{"formula": "Au2CS3", "sg": "P21/m, monoclinic", "xc": "optB88-vdW", "mean atomic volume [Å³/atom]": 21.2}
{"formula": "Ba2SbO6", "sg": "Fm-3m", "xc": "PBEsol", "lowest optical phonon frequency at Γ (imaginary shown as negative) [cm⁻¹]": 77.72}
{"formula": "ordered Mg0.5Zn0.5S0.5Se0.5", "sg": "R3m, rhombohedral", "case": "biaxially strained by -0.8% in the (10-10) plane", "xc": "LDA", "mean atomic volume [Å³/atom]": 22.2}
{"formula": "Ge2CSi5", "sg": "I-4, tetragonal", "xc": "r²SCAN", "mean atomic volume [Å³/atom]": 17.6}
{"formula": "ScTiCu4SiAl", "sg": "P4/mmm, tetragonal", "xc": "LDA", "remark": "doubtful: it includes the strain energy of another functional's geometry", "formation energy per atom [eV atom⁻¹]": -0.37}
{"formula": "La3YC8", "sg": "Immm", "xc": "PBEsol", "longitudinal wave speed cL in a polycrystal [km/s]": 5.411, "vt (polycrystal) [km/s]": 2.633, "ΘD (elastic) [K]": 351.3}
{"formula": "Pb3Si", "sg": "Pmma, orthorhombic", "xc": "HSE06", "density of states N(E) averaged over approximately EF ± 0.2 eV [states/eV per atom]": 0.197, "isotropic shear modulus μ (Hill approximation) [GPa]": 14.95, "VRH Young's modulus [GPa]": 39.46, "Poisson's ratio νH in the Hill approximation": 0.319, "longitudinal wave speed cL in a polycrystal [km/s]": 2.721, "vt (polycrystal) [km/s]": 1.402}
{"formula": "PdCaH6", "sg": "R-3m, rhombohedral", "xc": "PBEsol+SOC", "lowest optical phonon frequency at Γ (imaginary shown as negative) [cm⁻¹]": 108.3}
{"formula": "PdPtSc2", "sg": "Fm-3m, cubic", "xc": "PBEsol", "lowest optical phonon frequency at Γ (imaginary shown as negative) [cm⁻¹]": 69.33, "electron-phonon mass enhancement parameter λ": 0.494, "electronic mean free path at T = 300 K [nm]": 5.910}
{"formula": "In2Ir", "sg": "Fm-3m, cubic", "xc": "AM05+SOC", "calculated energy gap [eV]": 0.00}
{"formula": "L21 AlCo2Ti", "case": "biaxially strained by +3.6% in the (001) plane", "xc": "PBEsol", "mean atomic volume [Å³/atom]": 12.4}
{"formula": "ordered MgSe0.5Te0.5", "sg": "I-42d, tetragonal", "case": "biaxially strained by -2.4% in the (001) plane", "xc": "mTASK", "calculated minimum direct band gap [eV]": 5.179}
{"formula": "Zn4HfMg", "sg": "P6/mmm, hexagonal", "xc": "rMS-RPBEl", "remark": "doubtful: it includes the strain energy of another functional's geometry", "formation energy per atom [eV atom⁻¹]": -0.22}
{"formula": "InSc2Te2S2", "sg": "C2/m, monoclinic", "xc": "LDA", "mean atomic volume [Å³/atom]": 25.0}
{"formula": "Ag2GeTeO6", "sg": "R3, rhombohedral", "xc": "HSE06", "mean atomic volume [Å³/atom]": 13.0}
{"formula": "Au3ZnTa4Zr4", "sg": "I4mm, tetragonal", "xc": "r²SCAN", "mean atomic volume [Å³/atom]": 19.0}
{"formula": "Mn5As", "sg": "Cmmm", "xc": "r²SCAN", "remark": "doubtful: it relaxed to a cell whose proportions differ from the given one's by over 8%; without LO-TO splitting", "top zone-centre optical mode [cm⁻¹]": 237}
{"formula": "BaSr2WO6", "sg": "C2/m", "xc": "mTASK", "directional harmonic mean hole mass ⟨1/mh*⟩⁻¹ [m_e]": 3.243}
{"formula": "Ga2Ni2ScLa", "sg": "P-3m1, trigonal", "case": "keeping the LaScNi2Sn2 lattice", "xc": "PBEsol", "remark": "doubtful: a control may not isolate what it is meant to, or may not be quite as described", "ρλ along the c-axis [10⁻¹⁶ Ω m²]": 20.24}
{"formula": "WAs2", "sg": "C2/m, monoclinic", "case": "+2.4% biaxial strain parallel to (010), zero out-of-plane strain", "xc": "r²SCAN", "lowest optical phonon frequency at Γ (imaginary shown as negative) [cm⁻¹]": 112.6}
{"formula": "GaBiSe2", "sg": "C2/m", "xc": "MACE-MPA-0 (machine-learned potential)", "mean atomic volume [Å³/atom]": 27.5}
{"formula": "ZnCd2Te3", "sg": "P3m1, trigonal", "case": "biaxially strained by -0.5% in the (0001) plane", "xc": "HSE06", "lattice parameter along the a axis [Å]": 4.514, "lattice parameter c [Å]": 11.21, "calculated density [g/cm³]": 5.647, "⟨dNN⟩ [Å]": 2.746, "shortest Zn–neighbor distance in the first coordination shell [Å]": 2.661, "d_max from Zn to its first coordination shell [Å]": 2.727}
{"formula": "Ag5Ni", "sg": "Cmmm, orthorhombic", "case": "biaxially strained by +1.5% in the (001) plane", "xc": "HSE06", "mean atomic volume [Å³/atom]": 16.6}
{"formula": "ordered Ga0.25Al0.75P0.75Sb0.25", "sg": "Cm, monoclinic", "case": "uniaxially strained by -1% along [010]", "xc": "PET-OMat-S (machine-learned potential)", "remark": "without LO-TO splitting", "top zone-centre optical mode [cm⁻¹]": 411}
{"formula": "B2NP", "sg": "P-4m2, tetragonal", "case": "biaxially strained by +2.4% in the (001) plane", "xc": "LAK", "directional harmonic mean hole mass ⟨1/mh*⟩⁻¹ [m_e]": 0.314, "strain-induced change in total energy [meV/atom]": 15.15, "average in-plane stress (σxx + σyy)/2 (tensile > 0) [GPa]": 11.25}
{"formula": "Fr2AsIBr4", "sg": "I4mm, tetragonal", "xc": "MS0", "directional harmonic mean hole mass ⟨1/mh*⟩⁻¹ [m_e]": 2.419}
{"formula": "Ga2NiO4", "sg": "P-3m1, trigonal", "xc": "r2SCAN+rVV10", "lowest optical phonon frequency at Γ (imaginary shown as negative) [cm⁻¹]": 79.62}
{"formula": "NbY2KO6", "sg": "C2/m, monoclinic", "xc": "r2SCAN+D3(BJ)", "average ε∞": 3.824, "polarization-averaged long-wavelength refractive index": 1.955}
{"formula": "TeO2", "sg": "Fdd2", "case": "+3% shear strain between [100] and [010]", "xc": "HSE06", "calculated energy gap [eV]": 4.43, "measured": "unstrained TeO2 (α, P41212): optical gap 3.75 eV"}
{"formula": "VW", "sg": "Cmmm", "xc": "PBEsol", "electron-phonon mass enhancement parameter λ": 0.377, "electronic mean free path at T = 300 K [nm]": 9.251}
{"formula": "ordered CuAlSe0.5S0.5Te", "sg": "C2, monoclinic", "case": "uniaxially strained by +3% along [010]", "xc": "PBEsol", "lowest optical phonon frequency at Γ (imaginary shown as negative) [cm⁻¹]": 55.35}
{"formula": "SiHF3", "sg": "Cmc21, orthorhombic", "case": "pressure: 4.5 GPa", "xc": "r2SCAN+D3(BJ)", "remark": "without LO-TO splitting", "top zone-centre optical mode [cm⁻¹]": 2451}